DFT results

[a constant relaxation time in r2SCAN with spin-orbit coupling] KAg3TiSe4 in P-43m: Seebeck coefficient with 10²¹ electrons per cm³ at 600 K from the bands alone = -148 μV/K, Seebeck coefficient with 10²¹ holes per cm³ at 600 K from the bands alone = 110 μV/K
[r²SCAN] Hf2N2S in P-3m1: density = 9.73 g/cm³, energy above competing phases = 15 meV/atom, cohesive energy = 7.03 eV/atom